Relaxed structures from a DFT study of Er on Mg's site in Mg3CdTe4 (P-43m)

They can include metastable forms and reference structures, such as a clean host or a free molecule. Learned potentials proposed many of the starting structures, and made any amorphous part.

A periodic cell (Cd6ErMg17Te24, charge -1), relaxed in HSE06:
48
Lattice="6.4584 -6.4584 6.4584 6.4584 -6.4584 -6.4584 6.4584 12.9167 0" pbc="T T T"
Te 8.218 -5.024 -4.906
Te 11.242 4.875 -4.839
Er 6.676 -2.986 -3.439
Mg 9.511 -0.059 -3.379
Mg 12.846 3.227 -3.266
Mg 9.656 6.524 -3.259
Mg 12.829 -3.264 -3.157
Mg 6.445 3.268 -3.207
Mg 9.822 -6.44 -3.108
Te 11.261 -11.238 -1.66
Te 4.848 -4.755 -1.703
Te 14.545 -1.582 -1.707
Te 11.208 1.599 -1.728
Te 14.497 4.828 -1.708
Te 8.095 4.886 -1.651
Te 4.786 1.698 -1.603
Te 11.445 -4.951 -1.515
Te 8.194 -1.545 -1.38
Cd 6.464 -6.437 -0.055
Mg 3.219 -3.184 -0.055
Mg 16.124 -3.157 -0.052
Cd 12.861 0.004 -0.089
Mg 9.69 3.244 -0.076
Mg 9.846 -3.345 -0.004
Mg 16.034 3.226 -0.044
Mg 3.124 3.37 0.025
Cd 6.457 6.497 -0.015
Cd 6.4 0.117 0.083
Cd 13.971 -7.412 0.951
Te 11.012 -8.02 1.571
Te 8.067 -4.811 1.592
Te 14.536 -4.633 1.596
Te 4.795 -1.629 1.612
Te 11.313 -1.611 1.617
Te 14.473 1.624 1.589
Te 8.093 1.748 1.631
Te 4.882 4.849 1.625
Te 11.262 4.863 1.574
Te 8.088 8.158 1.595
Mg 9.698 0.051 3.14
Mg 6.459 -3.205 3.173
Mg 12.872 3.248 3.173
Mg 9.675 6.505 3.175
Mg 9.622 -6.38 3.268
Te 8.109 -1.591 4.642
Te 11.268 1.669 4.803
Te 14.495 4.826 4.785
Cd 12.85 6.438 6.4

A periodic cell (Cd6ErMg17Te24, net moment 1 μB), relaxed in HSE06 with forces of up to 0.13 eV/Å left:
48
Lattice="6.4584 -6.4584 6.4584 6.4584 -6.4584 -6.4584 6.4584 12.9167 0" pbc="T T T"
Te 8.162 -4.926 -4.937
Te 11.277 -1.625 -4.839
Te 8.096 1.63 -4.829
Te 11.284 4.819 -4.831
Mg 9.714 -6.484 -3.224
Er 6.466 -3.228 -3.219
Mg 12.92 -3.187 -3.231
Mg 9.726 0.036 -3.244
Mg 6.469 3.217 -3.23
Mg 12.908 3.229 -3.234
Mg 9.658 6.417 -3.246
Te 11.262 -4.776 -1.679
Te 4.834 1.623 -1.652
Te 14.543 4.821 -1.653
Te 14.562 -1.629 -1.625
Te 11.296 1.646 -1.62
Te 8.088 4.803 -1.625
Te 8.185 -1.53 -1.528
Te 11.205 7.985 -1.536
Cd 12.927 -6.403 -0.08
Mg 9.728 -3.238 0.043
Mg 16.148 -3.234 0.004
Cd 12.927 -0.004 -0.007
Mg 3.26 3.239 -0.042
Mg 9.689 3.225 0.011
Mg 16.123 3.212 -0.042
Cd 6.462 6.453 -0.01
Mg 9.657 9.686 0.038
Cd 6.458 0.055 0.056
Cd 12.923 6.391 0.051
Te 11.217 -7.995 1.519
Te 8.085 -4.819 1.632
Te 4.832 -1.646 1.634
Te 11.311 -1.624 1.65
Te 14.563 1.621 1.621
Te 8.071 8.076 1.647
Te 8.103 1.667 1.677
Te 11.274 4.786 1.675
Mg 9.658 -6.44 3.233
Mg 6.459 -3.233 3.227
Mg 9.695 -0.002 3.226
Mg 12.914 3.18 3.225
Mg 9.687 6.457 3.228
Te 8.1 -1.638 4.803
Te 11.279 1.621 4.835
Te 14.573 4.765 4.779
Te 11.284 8.088 4.808
Cd 12.917 6.392 6.381

A periodic cell (Cd6ErMg17Te24, charge -3), relaxed in HSE06:
48
Lattice="6.4584 -6.4584 6.4584 6.4584 -6.4584 -6.4584 6.4584 12.9167 0" pbc="T T T"
Te 8.39 -5.151 -4.842
Te 11.27 4.73 -4.841
Er 6.453 -3.233 -3.67
Mg 9.563 -0.106 -3.336
Mg 9.781 6.532 -3.329
Mg 12.856 -3.307 -3.201
Mg 12.933 3.228 -3.239
Mg 9.896 -6.513 -3.029
Te 14.578 -1.633 -1.729
Te 11.253 1.565 -1.735
Te 8.097 4.869 -1.729
Te 4.821 -4.804 -1.569
Te 8.076 -1.673 -1.556
Te 4.73 1.745 -1.596
Te 14.624 4.699 -1.596
Te 11.528 -4.955 -1.485
Mg 9.79 -3.357 -0.11
Cd 12.923 -0.013 -0.09
Cd 6.371 0.053 -0.051
Mg 9.678 3.217 -0.142
Cd 12.975 6.39 -0.06
Cd 6.432 6.456 -0.087
Mg 9.566 9.794 -0.114
Mg 16.141 -3.233 -0.048
Mg 9.892 -9.829 0.129
Mg 3.005 3.359 0.13
Cd 11.898 -11.881 0.927
Cd 13.916 -7.497 0.926
Te 8.1 -4.843 1.548
Te 11.314 -1.665 1.534
Te 8.076 1.691 1.538
Te 11.277 4.75 1.534
Te 8.039 8.108 1.534
Te 10.971 -7.78 1.614
Te 14.554 -4.737 1.616
Te 4.793 -1.639 1.552
Te 14.464 1.612 1.613
Te 4.896 4.826 1.614
Mg 6.448 -3.242 3.057
Mg 9.685 -0.007 3.055
Mg 9.668 6.447 3.053
Mg 12.878 -3.245 3.216
Mg 12.957 3.288 3.252
Mg 9.459 -6.421 3.428
Te 8.116 -1.65 4.553
Te 11.231 8.093 4.55
Te 11.237 1.615 4.729
Te 14.286 4.934 4.969

A periodic cell (Cd6ErMg17Te24, charge -2, net moment 1 μB), relaxed in HSE06:
48
Lattice="6.4584 -6.4584 6.4584 6.4584 -6.4584 -6.4584 6.4584 12.9167 0" pbc="T T T"
Te 8.451 -5.064 -4.879
Te 11.209 4.799 -4.832
Er 6.55 -3.184 -3.608
Mg 9.534 -0.116 -3.343
Mg 12.864 3.207 -3.277
Mg 9.667 6.471 -3.253
Mg 12.832 -3.325 -3.195
Mg 9.902 -6.525 -3.048
Te 14.542 -1.627 -1.735
Te 11.23 1.56 -1.728
Te 4.781 1.651 -1.66
Te 8.059 4.834 -1.663
Te 14.473 4.818 -1.695
Te 4.773 -4.773 -1.649
Te 11.514 -4.988 -1.48
Te 8.111 -1.681 -1.499
Mg 9.811 -3.388 -0.065
Mg 16.146 -3.207 -0.104
Cd 12.903 -0.014 -0.081
Mg 9.689 3.21 -0.098
Mg 9.551 9.81 -0.123
Cd 6.392 0.035 0.001
Mg 16.072 3.219 -0.044
Mg 3.144 3.342 -0.023
Cd 6.436 6.475 -0.03
Cd 12.883 6.477 -0.044
Cd 12.199 -12.068 0.754
Cd 13.945 -7.484 0.941
Te 10.945 -7.958 1.577
Te 8.088 -4.86 1.581
Te 14.599 -4.705 1.588
Te 4.798 -1.679 1.575
Te 11.321 -1.669 1.558
Te 14.495 1.609 1.597
Te 8.082 1.681 1.572
Te 4.879 4.815 1.614
Te 11.276 4.784 1.569
Te 8.076 8.123 1.57
Mg 6.478 -3.234 3.115
Mg 9.717 0.006 3.082
Mg 9.671 6.449 3.123
Mg 12.909 -3.262 3.196
Mg 12.988 3.301 3.248
Mg 9.483 -6.503 3.376
Te 8.128 -1.621 4.59
Te 11.284 1.631 4.738
Te 11.199 8.162 4.682
Te 14.264 4.974 4.992

A periodic cell (Cd6ErMg17Te24, charge +1), relaxed in DD-RSH-CAM:
48
Lattice="6.4584 -6.4584 6.4584 6.4584 -6.4584 -6.4584 6.4584 12.9167 0" pbc="T T T"
Te 8.17 -4.908 -4.914
Te 11.284 -1.64 -4.824
Te 8.106 1.639 -4.817
Te 11.274 4.811 -4.818
Mg 9.753 0.05 -3.258
Mg 9.631 6.403 -3.26
Mg 9.739 -6.501 -3.209
Er 6.457 -3.225 -3.229
Mg 6.47 3.23 -3.232
Mg 12.908 3.218 -3.233
Te 11.28 -4.802 -1.66
Te 4.833 1.625 -1.659
Te 14.547 4.823 -1.662
Te 8.186 -1.553 -1.556
Te 14.564 -1.638 -1.633
Te 11.296 1.648 -1.62
Te 8.088 4.801 -1.625
Te 11.2 8.004 -1.557
Cd 12.98 -6.395 -0.068
Mg 16.148 -3.233 -0.008
Cd 12.929 -0.009 -0.007
Mg 9.689 3.225 0.001
Mg 16.098 3.192 -0.047
Mg 3.283 3.259 -0.046
Cd 6.457 6.456 -0.012
Mg 9.629 9.697 0.048
Mg 9.752 -3.248 0.051
Cd 6.431 0.062 0.06
Cd 12.95 6.382 0.058
Te 11.205 -8.006 1.538
Te 8.084 -4.808 1.624
Te 4.832 -1.657 1.626
Te 14.555 1.636 1.637
Te 11.303 -1.629 1.654
Te 8.109 1.649 1.657
Te 11.267 4.802 1.658
Te 8.078 8.079 1.653
Mg 9.635 -6.419 3.248
Mg 6.459 -3.233 3.231
Mg 9.698 0 3.229
Mg 12.9 3.201 3.226
Mg 6.476 3.251 3.226
Mg 9.681 6.454 3.231
Te 4.822 -4.821 4.813
Te 8.103 -1.647 4.808
Te 11.275 1.629 4.827
Te 14.559 4.794 4.798
Cd 12.865 6.386 6.395

A periodic cell (Cd6ErMg17Te24, net moment 1 μB), relaxed in DD-RSH-CAM:
48
Lattice="6.4584 -6.4584 6.4584 6.4584 -6.4584 -6.4584 6.4584 12.9167 0" pbc="T T T"
Te 8.225 -4.95 -4.93
Te 11.263 -1.63 -4.817
Te 8.146 1.757 -4.795
Te 11.22 4.847 -4.842
Er 6.576 -2.999 -3.442
Mg 9.714 0.08 -3.252
Mg 12.883 3.254 -3.289
Mg 12.82 -3.275 -3.163
Mg 9.66 6.502 -3.247
Mg 9.83 -6.404 -3.126
Te 8.055 -8.051 -1.736
Te 4.838 -4.77 -1.681
Te 14.531 -1.611 -1.699
Te 4.867 1.626 -1.657
Te 11.311 1.677 -1.636
Te 8.091 4.865 -1.645
Te 11.484 -4.983 -1.484
Te 8.252 -1.54 -1.492
Mg 16.126 -3.19 -0.078
Mg 15.996 3.19 -0.121
Mg 3.265 3.26 -0.067
Cd 6.481 -6.45 -0.024
Mg 9.85 -3.344 -0.03
Mg 3.208 -3.193 -0.036
Cd 12.906 -0.024 -0.021
Mg 9.683 3.26 -0.035
Cd 6.438 6.462 0.005
Cd 6.465 0.05 0.075
Cd 13.528 -7.11 0.661
Te 10.92 -8.015 1.552
Te 8.057 -4.753 1.589
Te 4.792 -1.619 1.613
Te 11.274 -1.622 1.632
Te 14.509 1.638 1.616
Te 8.091 1.724 1.643
Te 11.266 4.863 1.599
Te 8.088 8.13 1.6
Mg 6.42 -3.199 3.192
Mg 12.909 -3.18 3.227
Mg 9.688 0.056 3.181
Mg 12.879 3.248 3.184
Mg 9.666 6.487 3.191
Mg 9.563 -6.332 3.274
Te 8.147 -1.664 4.711
Te 4.803 -4.802 4.799
Te 11.28 1.653 4.804
Te 14.508 4.828 4.792
Cd 12.852 6.42 6.42

A periodic cell (Cd6ErMg17Te24, charge -1), relaxed in DD-RSH-CAM with forces of up to 0.12 eV/Å left:
48
Lattice="6.4584 -6.4584 6.4584 6.4584 -6.4584 -6.4584 6.4584 12.9167 0" pbc="T T T"
Te 8.235 -5.035 -4.914
Te 11.238 4.87 -4.836
Er 6.673 -2.996 -3.428
Mg 9.514 -0.057 -3.379
Mg 12.845 3.227 -3.267
Mg 9.65 6.518 -3.262
Mg 12.833 -3.264 -3.158
Mg 6.444 3.27 -3.207
Mg 9.827 -6.447 -3.106
Te 11.255 -11.236 -1.665
Te 4.826 -4.766 -1.692
Te 14.548 -1.585 -1.709
Te 11.205 1.605 -1.73
Te 14.499 4.823 -1.713
Te 8.097 4.881 -1.653
Te 4.785 1.701 -1.607
Te 11.443 -4.946 -1.519
Te 8.213 -1.537 -1.369
Cd 6.465 -6.441 -0.051
Mg 16.125 -3.155 -0.054
Cd 12.861 0.004 -0.089
Mg 9.69 3.245 -0.075
Mg 9.85 -3.347 0.005
Mg 3.213 -3.182 -0.05
Mg 16.031 3.226 -0.047
Mg 3.126 3.371 0.023
Cd 6.456 6.496 -0.015
Cd 6.401 0.12 0.087
Cd 13.958 -7.388 0.927
Te 11.001 -8.013 1.564
Te 8.069 -4.807 1.596
Te 14.545 -4.621 1.604
Te 4.793 -1.634 1.614
Te 11.312 -1.612 1.623
Te 14.476 1.629 1.592
Te 8.099 1.753 1.634
Te 4.88 4.845 1.629
Te 11.258 4.858 1.579
Te 8.09 8.16 1.6
Mg 9.7 0.053 3.139
Mg 6.457 -3.206 3.173
Mg 12.871 3.247 3.173
Mg 9.673 6.504 3.175
Mg 9.62 -6.377 3.267
Te 8.118 -1.599 4.631
Te 11.265 1.673 4.799
Te 14.499 4.821 4.779
Cd 12.85 6.434 6.397

A periodic cell (Cd6ErMg17Te24, charge -2, net moment 1 μB), relaxed in DD-RSH-CAM with forces of up to 0.12 eV/Å left:
48
Lattice="6.4584 -6.4584 6.4584 6.4584 -6.4584 -6.4584 6.4584 12.9167 0" pbc="T T T"
Te 8.461 -5.073 -4.883
Te 11.203 4.79 -4.827
Er 6.55 -3.186 -3.592
Mg 9.539 -0.113 -3.345
Mg 12.865 3.207 -3.278
Mg 9.661 6.465 -3.255
Mg 12.835 -3.324 -3.196
Mg 9.904 -6.529 -3.049
Te 14.545 -1.631 -1.737
Te 11.227 1.566 -1.729
Te 4.78 1.656 -1.663
Te 8.06 4.827 -1.664
Te 14.476 4.813 -1.7
Te 11.21 8.134 -1.638
Te 11.511 -4.984 -1.485
Te 8.133 -1.671 -1.486
Mg 9.817 -3.39 -0.055
Mg 16.147 -3.206 -0.106
Cd 12.903 -0.015 -0.081
Mg 9.689 3.211 -0.096
Mg 9.546 9.812 -0.114
Cd 6.392 0.038 0.005
Mg 16.071 3.219 -0.047
Mg 3.143 3.341 -0.023
Cd 6.435 6.474 -0.03
Cd 12.885 6.473 -0.04
Cd 12.212 -12.093 0.732
Cd 13.931 -7.458 0.918
Te 10.933 -7.95 1.572
Te 8.089 -4.856 1.586
Te 14.608 -4.693 1.596
Te 4.796 -1.684 1.579
Te 11.32 -1.669 1.563
Te 14.499 1.613 1.601
Te 8.087 1.686 1.576
Te 4.876 4.81 1.616
Te 11.271 4.78 1.574
Te 8.077 8.125 1.575
Mg 6.477 -3.235 3.115
Mg 9.719 0.009 3.08
Mg 9.669 6.447 3.123
Mg 12.907 -3.261 3.196
Mg 12.984 3.3 3.248
Mg 9.481 -6.497 3.376
Te 8.138 -1.628 4.579
Te 11.28 1.634 4.735
Te 11.191 8.165 4.674
Te 14.267 4.971 4.987

A periodic cell (Cd6ErMg17Te24, charge -3), relaxed in DD-RSH-CAM with forces of up to 0.14 eV/Å left:
48
Lattice="6.4584 -6.4584 6.4584 6.4584 -6.4584 -6.4584 6.4584 12.9167 0" pbc="T T T"
Te 8.399 -5.159 -4.845
Te 11.261 4.717 -4.833
Er 6.453 -3.231 -3.652
Mg 9.569 -0.101 -3.338
Mg 9.776 6.528 -3.33
Mg 12.859 -3.306 -3.202
Mg 12.934 3.226 -3.238
Mg 9.899 -6.519 -3.029
Te 14.58 -1.636 -1.732
Te 11.251 1.571 -1.736
Te 8.098 4.863 -1.73
Te 4.728 1.75 -1.599
Te 14.628 4.694 -1.6
Te 11.259 8.103 -1.558
Te 11.526 -4.951 -1.49
Te 8.098 -1.662 -1.543
Mg 9.796 -3.36 -0.101
Mg 16.141 -3.233 -0.052
Cd 12.923 -0.013 -0.09
Mg 9.678 3.217 -0.14
Cd 12.976 6.387 -0.055
Cd 6.431 6.455 -0.087
Mg 9.561 9.796 -0.106
Cd 6.371 0.056 -0.046
Mg 9.894 -9.829 0.128
Mg 3.003 3.358 0.129
Cd 11.91 -11.908 0.902
Cd 13.904 -7.472 0.901
Te 11.313 -1.665 1.538
Te 8.081 1.696 1.541
Te 11.272 4.746 1.538
Te 8.04 8.108 1.539
Te 10.96 -7.771 1.61
Te 8.101 -4.839 1.552
Te 14.562 -4.725 1.624
Te 4.791 -1.644 1.556
Te 14.467 1.617 1.617
Te 4.893 4.821 1.617
Mg 6.448 -3.241 3.056
Mg 9.686 -0.004 3.054
Mg 9.665 6.444 3.051
Mg 12.877 -3.243 3.215
Mg 12.954 3.288 3.252
Mg 9.457 -6.415 3.428
Te 8.125 -1.655 4.542
Te 11.222 8.098 4.539
Te 11.233 1.617 4.726
Te 14.29 4.931 4.964

A periodic cell (Cd6ErMg17Te24, net moment 1 μB), relaxed in DD-RSH-CAM:
48
Lattice="6.4584 -6.4584 6.4584 6.4584 -6.4584 -6.4584 6.4584 12.9167 0" pbc="T T T"
Te 8.162 -4.922 -4.936
Te 11.266 -1.629 -4.835
Te 8.1 1.63 -4.83
Te 11.28 4.82 -4.831
Mg 9.713 -6.481 -3.231
Er 6.466 -3.229 -3.217
Mg 12.915 -3.183 -3.232
Mg 9.722 0.036 -3.24
Mg 6.471 3.212 -3.232
Mg 12.906 3.236 -3.233
Mg 9.661 6.418 -3.241
Te 11.252 -4.767 -1.687
Te 4.831 1.624 -1.658
Te 14.548 4.822 -1.66
Te 14.565 -1.633 -1.629
Te 11.292 1.654 -1.625
Te 8.091 4.794 -1.63
Te 8.185 -1.532 -1.53
Te 11.204 7.987 -1.537
Cd 12.919 -6.401 -0.083
Mg 9.724 -3.232 0.043
Mg 16.148 -3.234 0.004
Cd 12.925 -0.003 -0.005
Mg 3.257 3.234 -0.042
Mg 9.69 3.225 0.012
Mg 16.125 3.218 -0.04
Cd 6.462 6.451 -0.008
Mg 9.659 9.68 0.037
Cd 6.459 0.057 0.057
Cd 12.922 6.39 0.053
Te 11.221 -8.002 1.523
Te 8.088 -4.814 1.635
Te 4.831 -1.652 1.636
Te 14.573 1.625 1.625
Te 11.309 -1.631 1.658
Te 8.106 1.675 1.685
Te 11.272 4.778 1.683
Te 8.073 8.083 1.656
Mg 9.664 -6.444 3.224
Mg 6.46 -3.233 3.227
Mg 9.693 -0.003 3.228
Mg 12.919 3.176 3.226
Mg 9.688 6.457 3.23
Te 8.102 -1.642 4.803
Te 11.275 1.624 4.831
Te 14.584 4.758 4.772
Te 11.281 8.092 4.807
Cd 12.922 6.39 6.378

A periodic cell (Cd6ErMg17Te24, atomic moments summing to 0.5 μB), relaxed in r2SCAN+rVV10:
48
Lattice="6.4584 -6.4584 6.4584 6.4584 -6.4584 -6.4584 6.4584 12.9167 0" pbc="T T T"
Cd 6.453 -6.454 -6.446
Te 8.017 -4.747 -4.758
Te 11.349 -1.628 -4.804
Te 8.103 1.64 -4.808
Te 11.281 4.831 -4.82
Mg 9.844 0.112 -3.28
Mg 9.628 6.419 -3.258
Mg 9.686 -6.364 -3.182
Mg 6.501 3.248 -3.187
Mg 12.923 3.255 -3.217
Er 6.345 -2.982 -2.985
Te 11.292 -11.272 -1.621
Te 8.09 -8.05 -1.643
Te 11.337 -4.761 -1.638
Te 1.654 -1.613 -1.606
Te 8.451 -1.57 -1.575
Te 14.548 -1.633 -1.627
Te 4.764 1.731 -1.645
Te 11.32 1.717 -1.579
Te 8.138 4.8 -1.589
Te 11.183 7.988 -1.533
Cd 5.832 -0.705 -0.699
Cd 12.991 -6.412 -0.084
Mg 16.147 -3.219 -0.004
Cd 12.899 -0.006 -0.007
Mg 16.1 3.212 -0.037
Cd 6.466 6.451 -0.029
Mg 9.829 -3.266 0.13
Mg 3.214 -3.2 0.088
Mg 9.599 3.13 0.129
Mg 3.234 3.275 0.078
Cd 12.911 6.379 0.07
Te 11.2 -7.973 1.516
Te 7.906 1.438 1.468
Te 8.048 -4.797 1.619
Te 14.533 1.654 1.644
Te 11.336 -1.588 1.724
Te 11.241 4.79 1.686
Te 8.058 8.084 1.655
Te 4.773 -1.629 1.756
Mg 6.592 3.165 3.141
Mg 9.613 0.107 3.15
Mg 9.656 -6.386 3.25
Mg 6.479 -3.197 3.271
Mg 12.909 3.239 3.277
Mg 9.676 6.473 3.254
Te 8.155 -1.627 4.826
Te 11.261 1.629 4.825
